Calculated properties

Ta4Mo (space group I4/m), (100) surface, 18.2 Å film
functional: r²SCAN
calculated bandgap energy: 0.00 eV

Al$_2$Zn$_2$Sr (space group I4/mmm)
functional: GGA-PBEsol
lowest ω$_{opt}$(Γ) (< 0 if imaginary): 116.0 1/cm

catangasite (Ca$_3$Ga$_3$Si$_2$TaO$_{14}$), substitutional Cl on the O site (Cl$_{\mathrm{O}}$) (next to 1 Ga and 1 Si), 1 of 28 replaced
functional: optB86b-vdW
remark: doubtful: it includes the strain energy of another functional's geometry
substitutional energy: 4.75 eV

HgZn3SSe3 (space group Cm), (010) surface, 4.0 Å film
functional: GGA-PBEsol
conduction band minimum below the vacuum level: 3.72 eV

In$_5$N$_2$As$_2$Sb (space group Cm)
functional: PET-MAD-S 1.6 (machine-learned potential)
lowest ω$_{opt}$(Γ) (< 0 if imaginary): 41.84 1/cm

AlBaP$_2$O$_8$ (space group P$\bar{3}$m1)
functional: GGA-PBEsol
DOS near E$_F$ (about ±0.4 eV): 0.501 states/eV per atom
G$_{VRH}$: 45.14 GPa
Young's modulus E in the Hill approximation: 114.3 GPa
elastic constant C$_{11}$: 197.7 GPa
elastic constant C$_{12}$: 87.22 GPa
elastic constant C$_{13}$: 39.42 GPa

Pt$_3$TiCa$_2$Si$_4$ (space group C222), substitutional Pd on the Pt site (Pd$_{\mathrm{Pt}}$) (4-fold site), 1 of 9 replaced
functional: BEEF-vdW
DOS near E$_F$ (about ±0.4 eV): 0.491 states/eV per atom

(1 0 1) Ni$_8$Pt surface (space group I4/mmm), slab thickness = 12.8 Å
functional: HSE06
calculated bandgap energy: 0.00 eV

Ni$_2$RhNb (space group Pmmn), substitutional Ru on the Rh site (Ru$_{\mathrm{Rh}}$), 1 of 8 replaced
functional: HSEsol
DOS near E$_F$ (about ±0.4 eV): 0.323 states/eV per atom

MnCr$_4$AgSe$_8$ (space group I$\bar{4}$m2), substitutional S on the Se site (S$_{\mathrm{Se}}$) (next to 3 Cr and 1 Mn), 1 of 16 replaced
functional: HSE06
DOS near E$_F$ (about ±0.4 eV): 0.203 states/eV per atom
near-E$_F$ spin polarization: 61.17 %
net spin magnetisation per cell: 32.01 μB
maximum spin magnetic moment on a single atom: 4.421 μB

PtRuCaSi$_2$ (space group I$\bar{4}$m2), neutral antisite Ca on the Pt sublattice (Ca$_{\mathrm{Pt}}$), 25-atom supercell, elemental reference states
functional: GGA-PBEsol
formation energy: 4.64 eV

Ba3MgAg2 (space group P4/mmm), (110) surface, 8.6 Å film
functional: r²SCAN
specific surface energy: 0.44 J/m^2

(1 0 0) In$_2$AuPd$_8$ surface (space group C2/m), slab thickness = 13.4 Å
functional: GGA-PBEsol
DOS near E$_F$ (about ±0.2 eV): 0.627 states/eV per atom

(11$\bar{2}$0) ZnNi$_2$Co surface (space group R$\bar{3}$m), slab thickness = 6.3 Å
functional: GGA-PBEsol
specific surface energy: 2.24 J/m^2

CmPd$_3$, thin (111)-oriented layer, ca. 7 Å thick
functional: HISS
remark: not the ground state
DOS near E$_F$ (about ±0.2 eV): 0.218 states/eV per atom
near-E$_F$ spin polarization: 14.53 %
maximum spin magnetic moment on a single atom: 6.868 μB

CaSbSe2F (space group P4/nmm)
functional: r²SCAN+D3(BJ)
cell volume per atom: 22.3 A^3/atom

(1 1 0) SnCuAg surface (space group F$\bar{4}$3m), slab thickness = 4.3 Å
functional: HSE12s
calculated bandgap energy: 0.00 eV

(0 0 1) lead(IV) oxide surface (space group Pnma), slab thickness = 11.3 Å
functional: r²SCAN
average distance from each atom to its closest neighbor: 2.114 angstrom
slab thickness d between the centres of the outermost atoms: 10.57 angstrom
minimum interatomic distance: 2.000 angstrom

La3CuSiSe7 (space group P63)
functional: rSCAN
remark: doubtful: it includes the strain energy of another functional's geometry
ΔH$_f$: -1.69 eV/atom

(1 0 0) ordered SrS$_{0.2}$Se$_{0.8}$ surface (space group I4/mmm), slab thickness = 4.4 Å
functional: PET-OMat-S (machine-learned potential)
specific surface energy: 0.58 J/m^2

(0 0 1) Ti$_2$Zr$_2$N$_3$ surface (space group C2/m), slab thickness = 5.1 Å
functional: r²SCAN+SOC
WF: 3.73 eV

SnCa$_3$Se$_4$, thin (110)-oriented layer, film thickness ~12 Å, {100}-oriented with respect to the parent cubic axes, Mg in place of the outermost Ca
functional: GGA-PBEsol
average distance from each atom to its closest neighbor: 2.719 angstrom
thickness between the outermost atoms: 8.839 angstrom
nearest-neighbour separation between a substitutional atom and the host film: 2.611 angstrom

Ti6N2O (space group P-31m), neutral Ti interstitial, 27-atom cell, from the pure elements
functional: HSE06
remark: doubtful: it includes the strain energy of another functional's geometry
formation energy: 5.45 eV

HfAgCuIn (space group F-43m)
functional: optB88-vdW
remark: doubtful: it includes the strain energy of another functional's geometry
ΔH$_f$: -0.05 eV/atom